DFT results

## IrO2 in P42/mnm, no. 136, Mo at the Ir position (Mo_Ir)
RPBE on r2SCAN geometries results
remark: not checked against measurements
solution energy of Mo relative to bulk Mo and bulk Ir: -3.17 eV

## VN in P-6m2, interstitial Ge
PBEsol on r2SCAN geometries results
remark: not checked against measurements; it pushes an atom of N off its site
heat of solution of Ge from bulk germanium: 11.73 eV

## Al3Sc in Pm-3m, no. 221, Os at the Sc position (Os_Sc)
r²SCAN results
remark: not checked against measurements
solution energy of Os relative to bulk Os and bulk Sc: 2.36 eV

## Al2O3 (amorphous), one triplet O2 molecule, at one cell's lowest site, centred 1.65 Å from the nearest atom of the undisturbed glass, closest contact O to Al 2.55 Å
r2SCAN on r2SCAN+rVV10 geometries results
remark: not checked against measurements; a learned potential made the glass; bonds of the glass change; the search can miss sites where the gas takes an electron or reacts
E_sol (vs. free gas, < 0 if bound): 0.70 eV

## In atom dissolved interstitially in amorphous Zr2Al2O7, charge +1, Fermi level at mid-gap, mean over cells' lowest sites
DD-PBE0 on r2SCAN geometries results
remark: not checked against measurements; a learned potential made the glass
E_sol (ref. free In atom): -0.95 eV

## MoC in P-6m2, no. 187, Si at the C position (Si_C), rich limits set by the pure elements or spontaneous vacancies, ignoring other compounds
optB86b-vdW on r2SCAN geometries results
remark: not checked against measurements
defect formation energy of dissolved Si, Mo-rich chemical potentials, bulk Si reference: 2.35 eV
defect formation energy of dissolved Si, C-rich chemical potentials, bulk Si reference: 2.80 eV

## Ti5Si3 in P63/mcm, no. 193, Os at the Si position (Os_Si), rich limits set by the pure elements or spontaneous vacancies, ignoring other compounds
r²SCAN results
remark: not checked against measurements
defect formation energy of dissolved Os, Ti-rich chemical potentials, bulk Os reference: -0.36 eV
defect formation energy of dissolved Os, Si-rich chemical potentials, bulk Os reference: 1.81 eV

## TaN in P-62m, no. 189, Al at the Ta position (Al_Ta), the lowest of the inequivalent sites
optB86b-vdW on r2SCAN geometries results
remark: not checked against measurements; may not be converged with the cell's size
solution energy of Al relative to bulk Al and bulk Ta: 1.31 eV

## an extra Co atom in amorphous Al2SiO5, charge +1, Fermi level at mid-gap, mean over cells' lowest sites
r2SCAN+rVV10 on r2SCAN geometries results
remark: not checked against measurements; a learned potential made the glass
heat of solution relative to bulk Co: 1.48 eV
E_sol (ref. free Co atom): -3.41 eV

## Ta5N6 in P63/mcm, no. 193, Cd interstitial (Cd_i)
PBEsol on r2SCAN geometries results
remark: not checked against measurements
heat of solution of Cd from bulk cadmium: 4.35 eV

## TaSi2 in P6222, In on Ta's site, rich limits set by the pure elements or spontaneous vacancies, ignoring other compounds
RPBE on r2SCAN geometries results
remark: not checked against measurements
defect formation energy of dissolved In, Ta-rich chemical potentials, bulk In reference: 4.83 eV
defect formation energy of dissolved In, Si-rich chemical potentials, bulk In reference: 3.50 eV

## interstitial Pt atom in organosilicate glass (SiCOH) with 25% CH2 bridges, charge +2, Fermi level at mid-gap, mean over cells' lowest sites
r²SCAN results
remark: not checked against measurements; the glass is a bond-switching model
heat of solution relative to bulk Pt: 6.84 eV
E_sol (ref. free Pt atom): 1.17 eV

## ZrSi2 in Cmcm, no. 63, Co interstitial (Co_i)
optB86b-vdW on r2SCAN geometries results
remark: not checked against measurements
heat of solution of Co from bulk cobalt: -1.28 eV

## Li atom dissolved interstitially in amorphous WSi2, relaxed from the largest voids, mean over sites
PBEsol on r2SCAN geometries results
remark: not checked against measurements; a learned potential made the glass
heat of solution relative to bulk Li: -0.48 eV

## PtAl2 in Fm-3m, P trapped at a vacancy of Pt, P next to 8 Al, including the vacancy's formation, P taken from PH3 with release of H2, removed Pt referred to the pure element
RPBE on rescaled r2SCAN geometries results
remark: not checked against measurements
energy of solution ΔE_sol (ZPE not included): 1.38 eV
E_sol incl. r2SCAN ZPE: 1.19 eV

## Nb4N3 in I4/mmm, interstitial B, most stable site, B next to 6 Nb, B taken from B2H6 with release of H2
r²SCAN results
remark: not checked against measurements
energy of solution ΔE_sol (ZPE not included): -0.60 eV
solution energy E_sol including zero-point energy: -0.92 eV